Calculated properties

| formula | space group | system | method | remark | result |
|---|---|---|---|---|---|
| calcium tungsten sulfide CaWS4 | P2/c | - | r2SCAN0 | - | calculated band gap 1.95 eV |
| MgZnGeO4 | Cm | - | DFT-r2SCAN | - | volume 11.1 Å³ per atom |
| potassium uranium copper sulfide KUCuS3 | Cmcm | ε_[001] = +1%, uniaxial | PBEsol+SOC | - | density of states within about 0.4 eV of the Fermi level 0.847 states/eV per atom; largest spin moment on one atom 1.635 μB; largest orbital moment on one atom, in size 2.266 μB |
| cadmium mercury selenide Cd2Hg3Se5 | R3m | - | DFT-HSE06 | - | calculated smallest direct gap 0.347 eV |
| intermetallic AuAg2Sn4 | C2/m | - | vdW-DF2 | doubtful: it includes the strain energy of another functional's geometry | formation energy 0.21 eV per atom |
| TiSHCl | R3m | biaxial ε∥ = -0.8%, (0001) plane | DFT (LDA) | - | volume 13.6 Å³ per atom |
| Au5SbS4 | P-1 | - | PET-MAD-S 1.6 (machine-learned potential) | - | lowest optical phonon at the zone centre (negative if imaginary) -26.00 cm⁻¹ |
| nickel vanadium germanide Ni4V2Ge5 | Ibam | ε_[100] = +1%, uniaxial | DFT-HSE06 | - | density of states within about 0.4 eV of the Fermi level 0.421 states/eV per atom |
| intermetallic NbW2Mo3Co7 | R3m | biaxial ε∥ = -2.4%, (0001) plane | DFT-r2SCAN | - | density of states within about 0.4 eV of the Fermi level 1.088 states/eV per atom; spin polarisation near the Fermi level -23.57 %; largest spin moment on one atom 1.689 μB; energy relative to the unstrained cell 22.97 meV/atom; mean in-plane stress, positive in tension -11.62 GPa |
| cadmium lanthanum indium silicide Cd2LaInSi | I4mm | - | PET-MAD-S 1.6 (machine-learned potential) | - | formation energy -0.38 eV per atom |
| Al5GaP5As | P1 | - | DFT-r2SCAN | - | volume 20.9 Å³ per atom |
| intermetallic Co5Ni6Al | Immm | - | DFT-PBEsol | - | net magnetic moment 0.92 μB per atom |
| Pt7Ge3Si | P-6m2 | - | DFT-HSE06 | - | formation energy -0.44 eV per atom |
| cadmium zinc selenide CdZnSe2 | P3m1 | lattice parameters set to CdZnS2 values | DFT-r2SCAN | - | mean distance to the nearest neighbour 2.408 Å; mean distance from the Se site to its 4 nearest neighbours 2.448 Å |
| intermetallic Sc5Fe4Pd | P4/mmm | - | MACE-MPA-0 (machine-learned potential) | doubtful: it relaxed to a cell whose proportions differ from the given one's by over 8% | elastic constant C44 37.05 GPa; Poisson's ratio (Hill average) 0.334; longitudinal speed of sound in a polycrystal 5.328 km/s; transverse speed of sound in a polycrystal 2.660 km/s; elastic Debye temperature 352.5 K |
| intermetallic Ti2Ni7 | C2/m | - | DFT-PBEsol | - | volume 11.5 Å³ per atom |